First-principles data

substitutional As on the Al site near the interface of Al2O3 on cation-terminated In0.5Ga0.5As(001), 1.5 Å into the amorphous Al2O3 from interface 1, the upper cation-terminated (001) face of In0.5Ga0.5As against Al2O3, at a site bonded to 4 O / HISS (remark: one site in one model; one charge is only metastable; not converged with the cell's size; the same calculation in HSE06 missed its lab check) / transition level above valence band of In0.5Ga0.5As (0/-1) 1.79 eV
rutile (titania), osmium on the titanium site, charge -1, spin 1/2, about C2h symmetry, nucleus: Ti with 6 O at 1.87 to 2.05 Å, 2.84 Å from the atom with the most spin, mean of 2 alike / r2SCAN on HSE06 geometries / net spin on the atom (in its Voronoi cell) -0.008 electrons